Calculated properties

formula; space group; system; method; remark; nearest H–N separation [Å]; d(H–nearest ideal N site) [Å]; jump length λ of the hydrogen atom [Å]
titanium tantalum nitride TiTaN2; I41/amd; hydrogen interstitial migration, at the energy maximum along the (001) in-plane migration path, H 1-fold coordinated by N; DFT (r2SCAN); the real crystal is probably full of vacancies, unlike this ideal one; 1.27; 1.23; 0.96